DFT results

r²SCAN+rVV10 predicts that a Cl atom (in Cl2HHfO2; bonded to Hf; one of 2 alike) of the adsorbed product of the step O-HfCl3* + H2O2 → O-HfCl2(OOH)* + HCl (earlier: HfCl4 binds at O-H and loses Cl as HCl) on hydroxylated α-cristobalite SiO2(101) (single silanols, 4.9 OH/nm²) (coverage 0.61 per nm²) (remark: the product may have lower forms) has a bond length Cl-Hf of 2.35 Å and a height above the adsorbate-free surface's top heavy atom of 3.0 Å.
r²SCAN+rVV10 predicts that a Cl atom (bonded to Hf; one of 2 alike) of intact adsorbed HfCl4 on pristine p(2×2)-reconstructed Si(100) with buckled dimers (coverage 0.85 per nm²) (remark: at best metastable, as a reacted form is lower) has a bond length Cl-Hf of 2.32 Å and a height above the adsorbate-free surface's top heavy atom of 3.6 Å.